calcium niobium gallium sulfide CaNbGa4S [P4/nmm], (001) surface
functional: r2SCAN
E_surf: 0.2 J/m2

Ag3As2O7 [Pnma]
functional: r2SCAN
theoretical density: 5.62 g/cm^3
cohesive energy: 3.70 eV per atom
electronic DOS g(EF): 0.318 per eV per atom

HfTiSiN4 [P4122], (110) surface
functional: r2SCAN
E_surf: 1.6 J/m2

Bi2O8Se2 [C2/c]
functional: r2SCAN+rVV10, quasi-harmonic to first order
average linear CTE at room temperature (r2SCAN): 16.2 ×10⁻⁶ K⁻¹
r2SCAN average linear TEC in the range 300–1000 K: 17.2 ×10⁻⁶ K⁻¹
mode-averaged Grüneisen parameter at room temperature calculated with the r²SCAN functional: 1.02
constant-volume thermal pressure coefficient at room temperature from the r2SCAN functional: 2.28 MPa/K